Simulation summary

HISS predicts that an O vacancy with added N near the interface of orthorhombic HfO2(100) on amorphous SiO2 (0.7 Å deep in the o-phase HfO2, relative to interface 1) (remark: one site in one model; the same calculation in HSE06 missed its lab check) has a position of the +2/+1 level above the valence-band top of orthorhombic HfO2 of 3.03 eV, a position of the +1/0 level above the valence-band top of orthorhombic HfO2 of 3.39 eV and a position of the 0/-1 level above the valence-band top of orthorhombic HfO2 of 3.73 eV.